PBEsol0 predicts that neutral interstitial O (O_i) in ferrous pseudobrookite (iron dititanate) (48-atom cell) has a theoretical HOMO-LUMO energy gap ΔE_HL of 1.367 eV, a net μ_spin per cell of 26 μ_B and a max. atomic spin moment m_s of 4.090 μ_B.
HISS gives ScMo5 (Cmmm) a theoretical band-gap energy of 0.00 eV.
HSE06 hybrid DFT gives a substitutional Zn impurity at the Si site (ZnSi) in β-yttrium pyrosilicate (C2/m) (1 in 6) a substitutional energy of 10.06 eV.
r2SCAN meta-GGA gives Ga2AlPSb2 (I-4m2) an a-axis length of 4.183 angstrom and a unit-cell edge length c of 17.82 angstrom.
SevenNet-0 (machine-learned potential) gives Ti4Ta3VN4 (I4mm) a Debye temperature Θ_D from the average sound velocity of 423.1 K.
PET-OMat-S (machine-learned potential) predicts that Sr4Ag (Fmmm) has a modulus of rigidity (Hill average) of 8.04 GPa, a VRH-averaged elastic modulus E of 20.46 GPa, a ν (Hill average) of 0.273, a longitudinal acoustic velocity (polycrystalline average) of 2.741 km/s, a transverse sound velocity v_t of the polycrystalline aggregate of 1.532 km/s and a Debye temperature Θ_D from the average sound velocity of 143.3 K.
HSE06 hybrid DFT gives a substitutional Nb impurity at the Zr site (NbZr) (site 3 of 3) in Zr5Ti3N8 (P4/mmm) (20% Nb) a density of electronic states g(E) within roughly 0.4 eV on either side of the Fermi level of 0.311 states/eV per atom.
r2SCAN meta-GGA predicts that a substitutional Hf impurity at the Ta site (HfTa) in TaWCr2 (P4/mmm) (25% Hf) has an a-axis length of 4.319 angstrom, a unit-cell edge length c of 3.054 angstrom, an average bond length at the dopant site (8 nearest neighbors) of 2.667 angstrom and a relative change in mean atomic volume of 1.004 %.
r2SCAN meta-GGA gives Hf5TiZr2O2 (I4/mmm) a density of electronic states g(E) within roughly 0.4 eV on either side of the Fermi level of 0.719 states/eV per atom and a ΔH_mix relative to Hf3ZrO (Pm-3m) and Ti3ZrO (Pm-3m) of 9.330 meV atom⁻¹.
r2SCAN meta-GGA predicts that the (100) surface of ZrPd6Au2 (C2/m) (16.8 Å film) has a density of electronic states g(E) within roughly 0.2 eV on either side of the Fermi level of 0.467 states/eV per atom.
MS1 gives a substitutional Cr impurity at the Mo site (Cr_Mo) (next to 2 Mo and 6 V) in V3Mo4 (R-3) (1 in 16) a density of electronic states g(E) within roughly 0.4 eV on either side of the Fermi level of 0.736 states/eV per atom.
DFT (PBEsol) gives a substitutional vanadium impurity at the Zr site in HfZrMoZn (P4mm) (1 in 8) a density of electronic states g(E) within roughly 0.4 eV on either side of the Fermi level of 0.826 states/eV per atom.